We ran HSE06 on a C atom (bonded to 3 Si at 1.87 to 1.90 Å and 1 Al at 1.99 Å; 3.0 Å from the defect's centre; 0.8 Å into the 4H-SiC from the interface at the C face (000-1) of 4H-SiC) at a C dangling bond (backed by three Si) (charge 0; spin moment 1 μB; 1.1 Å into the 4H-SiC from the interface at the C face (000-1) of 4H-SiC) in a stack of Al2O3 film on (0001)-oriented 4H-SiC (remark: one small model of the interface) and found that its intrinsic-atomic-orbital (IAO) charge of C (ground state) is -1.08 e. When a C atom (bonded to 1 C at 1.53 Å and 3 Si at 1.92 to 2.03 Å; 0.8 Å from the defect's centre; 1.3 Å into the 4H-SiC from the interface at the Si face (0001) of 4H-SiC) at a regular C-C bond (charge +2; 1.2 Å into the 4H-SiC from the interface at the Si face (0001) of 4H-SiC) in a stack of SiO2 on the polar faces of 4H-SiC (model 4) is calculated with HSE06 (remark: one small model of the interface; a bond of the stack has broken), the intrinsic-atomic-orbital (IAO) charge of C (ground state) is -0.75 e.